{"compound": "α-cristobalite SiO2(101) featuring 4.9 non-geminal silanols per nm², after Cl-for-OH exchange of 2.5 per nm²", "system": "1.63 nm² surface cell", "method": "r²SCAN+rVV10", "remark": "from a provisional projection", "mean Cl-Si ICOHP for added chlorine bonded to 1 Si [eV]": -8.08, "⟨ICOBI⟩(Cl–Si), added Cl, CN_Si = 1": 0.89}
{"compound": "HCl-covered Si(111):H (one H atop each top-layer Si atom, 3.5 adsorbed HCl per nm²)", "system": "1.15 nm² surface cell", "method": "r²SCAN+rVV10", "remark": "a rebuilt layer, which a real surface needn't reach; from a provisional projection", "mean Cl-Si ICOHP for added chlorine bonded to 1 Si [eV]": -7.15, "⟨ICOBI⟩(Cl–Si), added Cl, CN_Si = 1": 0.88}